Simulation summary

compound & space group & functional & remark & result \\
\hline
BaNpO$_{3}$ & Pnma & r²SCAN & - & maximum local moment m$_{max}$ 2.59 Bohr magnetons; μ_0M_s 0.00 T; E(lowest non-FM order) − E(FM) -6 meV per magnetic atom \\
KTl & R3m & r²SCAN & - & maximum local moment m$_{max}$ 0.04 Bohr magnetons; μ_0M_s 0.02 T; absolute spin polarisation at the Fermi level 26 %; E(lowest non-FM order) − E(FM) 7 meV per magnetic atom \\
NaNiBO$_{3}$ & C2/c & r2SCAN+U & - & maximum local moment m$_{max}$ 1.72 Bohr magnetons; μ_0M_s 0.00 T; E(lowest non-FM order) − E(FM) -6 meV per magnetic atom \\
MnFeNiPt$_{2}$ & Cm & r²SCAN & - & maximum local moment m$_{max}$ 3.84 Bohr magnetons; μ_0M_s 1.44 T; absolute spin polarisation at the Fermi level 35 %; E(lowest non-FM order) − E(FM) 5 meV per magnetic atom \\
ZrFeP & Pnma & r²SCAN & - & maximum local moment m$_{max}$ 1.28 Bohr magnetons; μ_0M_s 0.28 T \\
Co$_{5}$O$_{8}$ & F-43m & r²SCAN & - & maximum local moment m$_{max}$ 2.64 Bohr magnetons; μ_0M_s 0.46 T; absolute spin polarisation at the Fermi level 100 %; E(lowest non-FM order) − E(FM) 32.3 meV per magnetic atom \\
CdMnTe$_{2}$ & I-42d & r2SCAN+rVV10 & - & maximum local moment m$_{max}$ 4.33 Bohr magnetons; μ_0M_s 0.00 T; E(lowest non-FM order) − E(FM) -63 meV per magnetic atom \\
CeBiThF4 & P63mc & r2SCAN+U & the magnetic order is undecided & maximum local moment m$_{max}$ 0.97 Bohr magnetons; μ_0M_s 0.09 T; E(lowest non-FM order) − E(FM) 0.0 meV per magnetic atom \\
Gd$_{2}$BeO$_{4}$ & P2$_{1}$/c & r²SCAN & - & maximum local moment m$_{max}$ 6.86 Bohr magnetons; μ_0M_s 0.00 T; E(lowest non-FM order) − E(FM) -2 meV per magnetic atom \\
CaLaFe$_{2}$O$_{6}$ & R-3 & r2SCAN+U & the magnetic order is undecided & maximum local moment m$_{max}$ 3.89 Bohr magnetons; μ_0M_s 0.41 T; E(lowest non-FM order) − E(FM) -49 meV per magnetic atom \\
Nb$_{2}$V$_{2}$O$_{7}$F$_{5}$ & P1 & r2SCAN+rVV10 & - & maximum local moment m$_{max}$ 0.68 Bohr magnetons; μ_0M_s 0.00 T; E(lowest non-FM order) − E(FM) -1.1 meV per magnetic atom \\
NaFe$_{2}$O$_{4}$ & P2/m & r2SCAN+U & - & maximum local moment m$_{max}$ 4.00 Bohr magnetons; μ_0M_s 1.00 T \\
FeOsO$_{4}$ & P2$_{1}$/c & r2SCAN+U & - & maximum local moment m$_{max}$ 3.93 Bohr magnetons; μ_0M_s 0.00 T; E(lowest non-FM order) − E(FM) -69.8 meV per magnetic atom \\
CsTc$_{3}$Sb$_{5}$ & P6/mmm & r²SCAN & - & maximum local moment m$_{max}$ 1.37 Bohr magnetons; μ_0M_s 0.20 T; absolute spin polarisation at the Fermi level 8 %; E(lowest non-FM order) − E(FM) 1 meV per magnetic atom \\
K2Sr2Ir2O9 & P321 & r²SCAN & - & maximum local moment m$_{max}$ 0.96 Bohr magnetons; μ_0M_s 0.00 T; E(lowest non-FM order) − E(FM) -128 meV per magnetic atom \\
NaFe2O2N & Cmc21 & r²SCAN & - & maximum local moment m$_{max}$ 3.27 Bohr magnetons; μ_0M_s 0.00 T; E(lowest non-FM order) − E(FM) -656.6 meV per magnetic atom \\